Simulation summary

According to vdW-DF2, Cu3Ni3Sn2 (space group Fmmm, No. 69) (remark: doubtful: the cell and its end members may not have kept one structure) has an energy of mixing from Ni3Sn and Cu3Sn in the Pm-3m structure of 9.188 meV/atom.